DFT results

| formula | system | method | remark | stable charge state q at E_F = E_V (4H-SiC) [e] | stable charge q for a Fermi energy at the 4H-SiC conduction-band edge [e] |
|---|---|---|---|---|---|
| near-interface oxygen interstitial in SiO2/4H-SiC(11-20) | depth 7.4 Å on the 4H-SiC side of interface 2, 1-C/2-Si bonded at q = +2, 4-fold Si bonded at q = -2 | HSE06 | one site in one model; shallow levels aren't counted; its depth differs with its charge | 1 | -2 |